Computed values

With transition-state theory on ωB97M-V//r2SCAN+rVV10, we obtain for the reaction CHO2* + H2 → HCOOH + H* at a full inhibitor layer of HCOOH (bound by HCOOH + OH* → CHO2* + H2O; 1.4 per nm²) on methylated amorphous SiO$_{2}$ with 2.8 Si-CH$_{3}$/nm² and 1.4 OH/nm² (model of SiOCH) (lateral cell area 1.45 nm², under 10 Pa of gas) (remark: r2SCAN+rVV10 missed its lab check on layers' densities and losses; one patch of a glass that a learned potential made; the slab may have a lower form) an Arrhenius E$_{a}$ of the reaction from the adsorbed state at 250 °C of 2.03 eV, a log10 of the surface reaction rate constant relative to the adsorbed state, k in s⁻¹, T = 250 °C of -10.5, a log k$_{b}$ (base 10, backward reaction, s⁻¹) at 250 °C of 0.1 and a log10 of the reaction probability at 250 °C of -22.5.
Calculations on As in an interstitial position ($\mathrm{As_{i}}$) in alpha-germanium (net charge -1 per defect, number density 1 x 10^20/cm^3, scattering by free charge carriers excluded) with PBEsol (partly with r2SCAN force constants) + T-matrix and Boltzmann transport (remark: the same calculation in r2SCAN missed its lab check on dopants that give free carriers; from a small supercell, whose images affect the defect strongly; the host's gap nearly or wholly closes in this functional) yield a mode-averaged phonon-defect scattering rate at ν = 0.5 THz of 0.21 ns⁻¹, a mode-averaged phonon-defect scattering rate at ν = 1 THz of 6.3 ns⁻¹, a mode-averaged phonon-defect scattering rate at ν = 1.5 THz of 100 ns⁻¹, a mode-averaged phonon-defect scattering rate at ν = 2 THz of 110 ns⁻¹, a mode-averaged phonon-defect scattering rate at ν = 3 THz of 100 ns⁻¹ and a mode-averaged phonon-defect scattering rate at ν = 4 THz of 20 ns⁻¹.
With harmonic transition-state theory on optB88-vdW//rev-vdW-DF2, we obtain for the surface dissociation step CHNH$_{2}$* + * → CNH$_{2}$* + H* on Co/Si-terminated CoSi(100) (remark: the same calculation in rev-vdW-DF2 missed its lab check on barriers) a 200 °C forward rate constant, log10(k/s⁻¹) of 5.1, a 300 °C forward rate constant, log10(k/s⁻¹) of 6.6, a 400 °C forward rate constant, log10(k/s⁻¹) of 7.7 and a log10 of the reverse rate constant in s⁻¹ at 300 °C, per site at unit coverages of 10.5.
With rev-vdW-DF2, we obtain for an adlayer of CN on Ru(10-15) (1.35 nm² cell) (remark: the surface itself rearranges; a forced packing, past saturation) a φ (coverage 17.7 nm⁻²) of 9.22 eV and a mean Bader charge per adsorbate at 17.7 per nm² of -0.48 e.
Calculations on the O–Si complex ($\mathrm{O_{As}}$–$\mathrm{Si_{As}}$) in zinc-blende gallium monoarsenide in F$\bar{4}$3m, #216 (charge 0, atom: Ga with 1 Si at 2.34 Å and 2 As at 2.41 to 2.42 Å, 2.3 Å from the defect) with r2SCAN ΔSCF (remark: such values missed their lab check, which had only other elements; one k-point can split like atoms by about 0.3 eV) yield a Ga 2p binding energy shift with respect to the pristine bulk of 0.11 eV, an initial-state component of the gallium 2p XPS chemical shift, referenced to the defect-free host of 0.20 eV and a screening contribution to the Ga 2p binding-energy shift with respect to the pristine crystal of -0.09 eV.
Calculations on the gas-phase reaction LaI3 + H2O → LaI2(OH) + HI with ωB97M(2)//PBE0-D3(BJ) (remark: not checked against measurements; the saddle lies below the separated products; the reactants first form a complex; the barrier from the reactants' complex may be much higher) yield a ΔH‡ (298 K), one step, relative to separated reactants of -8.9 kJ mol⁻¹.
Calculations on the transition state of the gas-phase reaction HN(CH3)2 + Si(OH)(OSiH3)3 → H2O + Si(OSiH3)3(N(CH3)2) (singlet path, step 1 of 2; second reactant: a molecular model of a lone silanol; surface modeled: silica) with ωB97X-D3(BJ) yield a distance between the H and N atoms whose bond is broken in the reaction of 1.03 Å, a Mayer bond order of the H–N bond broken in the reaction of 0.87, a distance between the Si and O atoms whose bond is broken in the reaction of 2.29 Å, a Mayer bond order of the Si–O bond broken in the reaction of 0.26, a d(H–O) for the bond formed by the reaction of 1.83 Å and a Mayer bond order of the H–O bond formed in the reaction of 0.09.
With r2SCAN, we obtain for a substitutional Ni impurity at the Ti site ($\mathrm{Ni_{Ti}}$) in pentatitanium trisilicide in P6$_{3}$/mcm, #193 (most favorable crystallographically distinct site) (remark: not checked against measurements; a lower electronic state may exist) a dissolution energy of Ni with elemental bulk Ni and Ti as reference states of 1.06 eV.
With HSE06, we obtain for Pt on Si's site in diamond cubic Si in Fd-3m (charge +1, spin 1/2, about C3v symmetry, nucleus: Si with 4 Si at 2.35 to 2.36 Å, 3.8 Å from the atom with the most spin, mean of 3 alike) (remark: the isotropic part lacks core polarization) a smallest-magnitude principal value of the ²⁹Si hyperfine tensor of -12.1 MHz, a ²⁹Si hyperfine parameter A$_{2}$ (principal values ordered by magnitude) of -12.6 MHz and a largest-magnitude principal component of A(²⁹Si) of -24.5 MHz.
Calculations on H in an interstitial position ($\mathrm{H_{i}}$) in ordered Hf$_{0.5}$Zr$_{0.5}$O$_{2}$ in Pc, #7 (polar orthorhombic phase, Hf and Zr in alternate (001) planes, charge 0, spin 1/2, about C1 symmetry, nucleus: O with 2 Hf at 2.12 to 2.27 Å and 2 Zr at 2.14 to 2.22 Å, 2.22 Å from the atom with the most spin) with HSE06 (remark: this charge is never the stable one) yield a smallest-magnitude principal value of the ¹⁷O hyperfine tensor of -4.81 MHz, a ¹⁷O HFC principal value A$_{ii}$ (second largest in magnitude) of -5.62 MHz, a ¹⁷O A-tensor eigenvalue of largest magnitude of -24.5 MHz and a core-polarization contribution to the ¹⁷O isotropic hyperfine coupling constant of 4.16 MHz.
With r2SCAN+rVV10, we obtain for H$_{2}$O adsorbed on hydroxylated β-Ga$_{2}$O$_{3}$(010) with 5.8 terminal OH and 5.8 bridging OH per nm² (associative (non-dissociative) adsorption at 0.73 nm⁻²) a total Bader charge summed over the adsorbate atoms, net of nuclear charge of 0.03 e and an adsorbate-induced shift of the vacuum level of -0.02 eV.
With r2SCAN+rVV10//rev-vdW-DF2, we obtain for the reaction SiOH* → OH* + Si* on Mo/Si-terminated tetragonal MoSi2(110) (remark: the same calculation in rev-vdW-DF2 missed its lab check; the barrier may be too low, as DFT didn't follow the whole path) a forward barrier E$_{a}$,fwd, referenced to the adsorbed reactant of 0.94 eV.